Computed values

POBr [No. 129] was studied in r2SCAN+D3(BJ), where its mh* (harmonic average over directions) equals 0.549 m0.
W3Ni2 [No. 12] was studied in r2SCAN, where its mean atomic volume equals 14 Å^3/atom.
Within AM05, Ca4Zn [No. 139] (remark: without LO-TO splitting) is found to have a highest Γ-point phonon frequency of 195 cm-1.
Within PBEsol, W3TiC2Si2 [P3m1] is found to have a B0 of 238 GPa.
Within PBEsol, BeCd3Se2Te2 [No. 5] (remark: doubtful) is found to have an εs of 11.
Within r2SCAN+D3(BJ)-ATM, LaPtSbO6 [P312] (+0.8% biaxial strain in the (0001) plane) is found to have an average electronic part of the relative permittivity of 4.564, a mean long-wavelength refractive index of 2.136 and an optical anisotropy Δn (ne − no) of -0.233.
Au [Fm-3m] (-1.5% biaxial strain in the (111) plane) was studied in r2SCAN (remark: doubtful: the k-mesh, or the interpolation on it, may be too coarse), where its E(ε) − E(0) equals 1.943 meV atom⁻¹ and its average in-plane stress (tensile positive) equals -2.077 GPa.
cubic CeO2 (sheared by +4.5% between the [001] and [110] axes) was studied in optB88-vdW, where its calculated band gap Eg equals 0.9 eV. In experiments on unstrained CeO2 (Fm-3m), the band gap is 3.2 eV (approximate value).